{"formula": "ordered Ge0.5Si0.5O2", "sg": "P21", "case": "+2.25% shear, axes [001] and [010]", "xc": "DFT (PBE)", "electron effective mass [m_e]": 0.59}
{"formula": "ordered W0.5Mo0.5SSe", "sg": "P-6m2", "case": "-0.5% uniaxial strain parallel to [1-100]", "xc": "DFT (PBE)", "electron effective mass [m_e]": 0.64}
{"formula": "ordered Ga0.75Al0.25P0.25As0.75", "sg": "Amm2", "case": "+0.8% uniaxial strain parallel to [010]", "xc": "GLLB-SC", "electron effective mass [m_e]": 0.08}
{"formula": "ordered Sn0.1Si0.4Ge0.5", "sg": "I-4", "case": "+0.8% uniaxial strain parallel to [001]", "xc": "GFN1-xTB (tight binding)", "remark": "doubtful", "electron effective mass [m_e]": 0.30}